* FeMo24W7(311) (Fm-3m): r2SCAN meta-GGA γ_surf 3.42 J m-2
* Sc3SbS (Pnma), (111) surface: r²SCAN+rVV10 γ_surf 1.29 J m-2
* Ti2TlC (P63/mmc), (10-11) surface: DFT (PBEsol) γ_surf 2.01 J m-2
* SnPr3(100) (Pm-3m): r2SCAN meta-GGA γ_surf 0.85 J m-2
* Co2BaP2(105) (I4/mmm): r2SCAN meta-GGA γ_surf 0.97 J m-2
* RhFe9Mn3(1-12) (P1): r2SCAN meta-GGA γ_surf 2.14 J m-2
* AlHf2(321) (I4/mcm): DFT (PBEsol) γ_surf 2.06 J m-2
* NiHg2TeO6(01-12) (R-3): r2SCAN meta-GGA γ_surf 0.91 J m-2
* AlFe6Ge(10-10) (R-3m): r2SCAN meta-GGA γ_surf 2.06 J m-2
* BaSrCeBiO6 (P-1), (011) surface: r²SCAN+rVV10 (remark: may be polar) γ_surf 0.83 J m-2
* Zr4ScN5(010) (Immm): r2SCAN meta-GGA γ_surf 1.57 J m-2
* LaFe2AsN (Cmcm), (102) surface: r2SCAN meta-GGA γ_surf 0.96 J m-2
* IrNbTa2(211) (Fm-3m): r2SCAN meta-GGA γ_surf 2.96 J m-2
* Mo2Hg2O7(012) (P2/c): r2SCAN meta-GGA γ_surf 0.33 J m-2
* Mn10Ge3Si3(0001) (P-62m): r2SCAN meta-GGA γ_surf 1.41 J m-2
* PdNiCa3(102) (P21/m), without spin polarization: r2SCAN meta-GGA γ_surf 0.70 J m-2
* Ca3Sr5Si4(010) (Pm): r2SCAN meta-GGA γ_surf 0.81 J m-2
* Ba5P3O12Cl(10-11) (P63/m): r2SCAN meta-GGA γ_surf 0.64 J m-2
* Sc17B36Sb(10-11) (R-3m): r2SCAN meta-GGA γ_surf 2.53 J m-2
* ScAgBa2O4(110) (P4/mmm): r2SCAN meta-GGA γ_surf 0.84 J m-2
* Sn4In7Cd4CoAs16(114) (I-4): r²SCAN+rVV10 γ_surf 0.71 J m-2
* Zr4CN(310) (I41md): r2SCAN meta-GGA γ_surf 1.99 J m-2
* L12 YPd3 (Pm-3m), (100) surface: r2SCAN meta-GGA γ_surf 1.68 J m-2
* L12 Al3Sc(100) (Pm-3m): DFT-LDA γ_surf 1.56 J m-2
* PaLaBa2O6(111) (Fm-3m): r2SCAN meta-GGA (remark: perhaps lowered by a distortion) γ_surf 0.81 J m-2
* Zr3Ge (P42/n), (211) surface: r2SCAN meta-GGA γ_surf 1.88 J m-2
* Sn2AgSe3(110) (C2/m): r²SCAN+rVV10 γ_surf 0.47 J m-2
* NbNaO3(021) (Pnma): r2SCAN meta-GGA (remark: perhaps lowered by a distortion) γ_surf 0.38 J m-2
* Al4W11(310) (P42/mnm): r2SCAN meta-GGA γ_surf 3.01 J m-2
* AlPt4Ge3(001) (Pm): r2SCAN meta-GGA γ_surf 1.39 J m-2
* Tl3Ho5(102) (I4/mcm): r2SCAN meta-GGA γ_surf 1.09 J m-2
* Hg4SeS3(100) (Pmn21): r²SCAN+rVV10 γ_surf 0.28 J m-2